Formula & Space group & System & Method & Remark & γ$_{surf}$ [J m⁻²] \\
\hline
Y$_{3}$Pt$_{2}$PdIn$_{2}$Sn & Amm2 & (010) slab, 19.9 Å slab & DFT (PBEsol) & - & 1.6 \\
CrPdAs & Pnma & (010) slab, 3.8 Å slab & hybrid DFT (HSE06) & doubtful: it includes the strain energy of another functional's geometry & 1.0 \\
LiUN$_{2}$ & I4$_{1}$/amd & (001) slab, 5.5 Å slab & DFT (LDA) & doubtful: it includes the strain energy of another functional's geometry & 1.0 \\
MoPd$_{12}$ & Im$\bar{3}$ & (001) slab, 11.0 Å slab & PET-OMat-S (machine-learned potential) & - & 1.6 \\
WPtNi & I4mm & (110) slab, 9.6 Å slab & DFT (LDA) & doubtful: it includes the strain energy of another functional's geometry & 3.1 \\
Ag$_{2}$PdO$_{2}$ & Immm & (010) slab, 6.7 Å slab & DFT (PBEsol) & - & 0.9 \\
Ta$_{3}$W$_{2}$Mo & P4/mmm & (110) slab, 6.8 Å slab & vdW-DF-cx & doubtful: it includes the strain energy of another functional's geometry & 3.5 \\
Hf$_{4}$MoGe$_{3}$ & I4/mcm & (101) slab, 4.7 Å slab & hybrid DFT (HSE06) & doubtful: it includes the strain energy of another functional's geometry & 1.9 \\